When cyclo-CH₂CH₂CH₂CH₂CH₂CH₂ adsorbed on Rh(100) is calculated with optB88-vdW//rev-vdW-DF2 (remark: the same calculation in rev-vdW-DF2 missed its lab check), the adsorption energy (negative if bound) is -0.84 eV and the formation energy (against CH4(g) and H2(g)) is 2.99 eV.
We ran optB88-vdW//rev-vdW-DF2 on (CH3)3CNH2 adsorbed on Ir(111) precovered with 2.9 CH2CHCH2 per nm² (1.03 nm² cell) (remark: the same calculation in rev-vdW-DF2 missed its lab check on clean surfaces) and found that its adsorption energy (negative if bound) is -1.14 eV and its change in adsorption energy from the clean surface (positive if weaker) is 0.48 eV.
When SiMe2(NMe2)2 adsorbed on bare β-Si3N4(0001) (coverage 0.67 per nm², intact) is calculated with ωB97M-V//r2SCAN+rVV10 (remark: not checked against measurements; the surface is metastable, as it has a lower form; at best metastable, as a reacted form is lower in r2SCAN+rVV10), the adsorption energy (negative if bound) is -3.79 eV.
When GaEt3 adsorbed on amorphous Al2O3 with 7.2 F per nm² (molecular adsorption, coverage 0.90 nm⁻²) is calculated with ωB97M-V//r2SCAN+rVV10 (remark: not checked against measurements; one small patch, and a learned potential made the glass; the surface is metastable, as it has a lower form; a bond of the surface opens), the adsorption energy (negative if bound) is -1.13 eV.
When WF₆ on AlN(101̄0) capped by one F per surface Al and one H per surface N (molecular adsorption, coverage 1.08 nm⁻²) is calculated with RPBE-D3//r2SCAN+rVV10 (remark: not checked against measurements), the adsorption energy (negative if bound) is -0.41 eV.
When CoCp(CO)2 adsorbed on bare MgO(100) (molecular adsorption, coverage 0.71 nm⁻²) is calculated with r2SCAN+rVV10 (remark: not checked against measurements), the adsorption energy (negative if bound) is -0.79 eV.
We ran r2SCAN+rVV10//rev-vdW-DF2 on HCOOH adsorbed on Ru(0001) with a precoverage of 2.9 PF₃ nm⁻² (cell cross-section 1.02 nm^2) (remark: the same calculation in rev-vdW-DF2 missed its lab check on clean surfaces) and found that its adsorption energy (negative if bound) is -1.14 eV and its change in adsorption energy from the clean surface (positive if weaker) is -0.12 eV.
We ran RPBE-D3//r2SCAN+rVV10 on CF₂(ads) on a-Ta₂O₅, OH site density 4.7 /nm² (molecular adsorption, coverage 0.79 nm⁻²) (remark: not checked against measurements; one small patch, and a learned potential made the glass; the surface is metastable, as it has a lower form; at best metastable, as a reacted form is lower in r2SCAN+rVV10; a bond of the surface opens) and found that its adsorption energy (negative if bound) is -0.99 eV.